Simulation summary

Formula; Symmetry; Case; Functional; Result
Ruddlesden–Popper Nb₂SrLi₂O₇; No. 139; biaxial ε_∥ = +1%, (001) plane; PET-OMat-S (machine-learned potential); "energy relative to the unstrained structure 2.293 meV atom⁻¹; average in-plane stress (tensile positive) 2.949 GPa"
Nb4AsP3; Cm; +1.6% biaxial strain in the (100) plane, other dimensions held; GGA-PBE; "energy relative to the unstrained structure 11.03 meV atom⁻¹; average in-plane stress (tensile positive) 6.821 GPa"
HfZr5N6; C2/m; +2% biaxial strain in the (100) plane, other dimensions held; PET-OMAD-S (machine-learned potential); "energy relative to the unstrained structure 15.80 meV atom⁻¹; average in-plane stress (tensile positive) 10.35 GPa"
bismuth(III) telluride; No. 166; biaxial ε_∥ = -2%, (0001) plane; GFN1-xTB (tight binding); "energy relative to the unstrained structure 3.275 meV atom⁻¹; average in-plane stress (tensile positive) -0.875 GPa"
Bi₄Mg₄SrBa; No. 164; +1.2% uniaxial deformation along [11̄00]; MACE-MPA-0+D3(BJ) (machine-learned potential); "energy relative to the unstrained structure 0.756 meV atom⁻¹; stress along the uniaxial loading direction (positive for tension) 0.627 GPa"
Zn₃S₂Se; No. 9; -2.4% uniaxial deformation along [100]; LDA; "energy relative to the unstrained structure 3.708 meV atom⁻¹; stress along the uniaxial loading direction (positive for tension) -2.320 GPa"
W₂NbTaC₄; No. 10; biaxial ε_∥ = +0.5%, (100) plane; PET-OMat-S (machine-learned potential); "energy relative to the unstrained structure 0.879 meV atom⁻¹; average in-plane stress (tensile positive) 2.557 GPa"
MoW₂Si₆; No. 21; biaxial ε_∥ = -0.5%, (001) plane; GGA-PBE; "energy relative to the unstrained structure 0.907 meV atom⁻¹; average in-plane stress (tensile positive) -2.077 GPa"